First-principles data

HfMgN2 (I4_1/amd, No. 141) / HSE06 / theoretical least direct gap 1.78 eV
AlCdGaTe4 (C222_1, No. 20) / HSE06 / theoretical least direct gap 1.54 eV
K3NbS4 (I-43m, No. 217) / HSE06 / theoretical least direct gap 3.12 eV
NaSe2Tl (I-42d, No. 122), spin-unpolarized / PBE / theoretical least direct gap 0.72 eV
lithium hydroxide (Ama2, No. 40) / HSE06 / theoretical least direct gap 6.61 eV
AgP2Sb (I-42d, No. 122) / HSE06 / theoretical least direct gap 0.29 eV
manganese tetrafluoride (I4_1md, No. 109) / r2SCAN / theoretical least direct gap 2.22 eV
CsCuF3 (I4/mcm, No. 140) / r²SCAN+rVV10 / theoretical least direct gap 1.91 eV
BaCdO8S2 (P321, No. 150) / HSE06 / theoretical least direct gap 6.42 eV / density 4.02 g/cm³ / energy above competing phases 16 meV/atom
potassium polonide (Fm-3m, No. 225) / HSE06 / theoretical least direct gap 2.40 eV
TbSF (P63/mmc) / PBE (remark: 4f levels left out) / theoretical least direct gap 2.12 eV
monoclinic gallium(III) sulfide / HSE06 / theoretical least direct gap 2.95 eV [experiment: band gap = 2.8 eV]
BeCaF6Li2 (Cmc2_1, No. 36) / HSE06 / theoretical least direct gap 9.86 eV
CuMnTeO6 (P42nm) / HSE06 / theoretical least direct gap 1.84 eV / density 6.13 g/cm³
Br4CdTl2 (P2_1, No. 4) / HSE06 / theoretical least direct gap 3.98 eV
yttrium orthovanadate (I4_1/amd, No. 141) / r2SCAN / theoretical least direct gap 3.34 eV [experiment: band gap = 3.8 eV]
CI2Y2 (R-3m, No. 166) / HSE06 / theoretical least direct gap 1.57 eV
CdFr2Po4Sn (I-42m, No. 121) / r²SCAN+rVV10 / theoretical least direct gap 1.26 eV
Cu3InSe5Sn (P1, No. 1) / HSE06 / theoretical least direct gap 0.35 eV
F2H2MgO4S (Pnma, No. 62) / HSE06+D3 / theoretical least direct gap 8.26 eV / density 2.30 g/cm³ / energy above competing phases 39 meV/atom
wurtzite manganese(II) oxide (P6_3mc, No. 186) / HSE06 / theoretical least direct gap 2.01 eV / density 4.46 g/cm³ [experiment: MnO (cubic, Fm-3m): density = 5.37 g/cm³ (298 K)]
Br6Ge2Sr (R3, No. 146) / optB88-vdW / theoretical least direct gap 2.15 eV
ILaSe (Pmmn, No. 59) / PBE / theoretical least direct gap 2.63 eV
sinoite (disilicon dinitride oxide) / HSE06 / theoretical least direct gap 6.61 eV
Lu2NbO6Rb (C2/m, No. 12) / HSE06 / theoretical least direct gap 5.20 eV / density 7.42 g/cm³
KLiF2 (Pna21) / HSE06 / theoretical least direct gap 8.67 eV
HfI6Li2 (P-31m, No. 162) / HSE06 / theoretical least direct gap 2.79 eV
HgZnGeS4 (P-42c) / HSE06 / theoretical least direct gap 2.67 eV / theoretical band gap with spin-orbit coupling 2.45 eV / density 4.68 g/cm³ / energy above competing phases 19 meV/atom
Co4O8Rb3 (C2, No. 5) / r²SCAN+U / theoretical least direct gap 1.41 eV
Li3AgS2 (Ibam) / PBE / theoretical least direct gap 2.34 eV
NaO2Tl (R-3m, No. 166) / HSE06 / theoretical least direct gap 1.95 eV
copper(I) bromide (P-43n, No. 218) / HSE06 / theoretical least direct gap 1.90 eV [experiment: CuBr (zincblende, F-43m): band gap = 3.1 eV]